Computed values

When trigonal SnS2(0001) on top of orthorhombic MoO3(100) is calculated with r²SCAN+rVV10, the work of separation is 0.159 J/m², the shortest distance across is 3.09 Å and the interface dipole is -0.0896 eV.

We ran r²SCAN+rVV10 on body-centered cubic Nb(110) on top of cubic InSb(110) (remark: this method failed a lab check: work of separation) and found that its work of separation is 2.28 J/m².

We ran r²SCAN+rVV10 on Fm-3m YSe(100) on Fm-3m TaN(100) and found that its work of separation is 1.23 J/m², its shortest distance across is 2.43 Å and its contact potential is -0.533 eV.

When Re(0001) on HfSiO4(100) (zircon structure) is calculated with r²SCAN+rVV10 (remark: this method failed a lab check: a work of adhesion's change between two substrates), the work of separation is 1.12 J/m², the work of adhesion (at most twice the metal's surface energy) is 1.12 J/m² and the contact angle is 131 degrees.

We ran r²SCAN+rVV10 on hexagonal Hf5Al3N(0001) on top of face-centered cubic Rh(111) and found that its work of separation is 5.20 J/m², its shortest distance across is 2.34 Å and its contact potential is -0.662 eV.

We ran r²SCAN+rVV10 on P-43m Cu3TaSe4(110) on Fd-3m Si(100), fit 3 and found that its work of separation is 1.02 J/m², its shortest distance across is 2.23 Å and its interface dipole is -0.836 eV.

We ran r²SCAN+rVV10 on cubic SrO(100) on top of t-ZrO2(001), coincidence cell 2 and found that its work of separation is 0.850 J/m², its shortest distance across is 1.97 Å and its interface dipole is -1.80 eV.

We ran r²SCAN+rVV10 on the Re(0001)/Ta-terminated tungsten carbide-type TaN(0001) interface and found that its work of separation is 6.16 J/m², its work of adhesion (at most twice the metal's surface energy) is 6.16 J/m², its contact angle is 22.9 degrees and its spacing is 2.35 Å.

When orthorhombic AuSn4(110) on top of tetragonal Zr3GeO8(101) is calculated with r²SCAN+rVV10 (remark: this method failed a lab check: work of separation), the work of separation is 0.824 J/m².

When rhombohedral NaScO2(0001) on top of tetragonal CuAlSe2(101) is calculated with r²SCAN+rVV10, the work of separation is 0.283 J/m², the shortest distance across is 2.94 Å and the interface dipole is -2.00 eV.

We ran r²SCAN+rVV10 on 3C-Ag(111) on top of trigonal BaMg2P2(10-11), coincidence cell 4 (remark: this method failed a lab check: work of separation) and found that its work of separation is 0.939 J/m².

We ran r²SCAN+rVV10 on body-centered cubic Li(100) on top of hexagonal Nb2AlC(0001) and found that its work of separation is 2.06 J/m², its shortest distance across is 2.86 Å and its contact potential is -1.79 eV.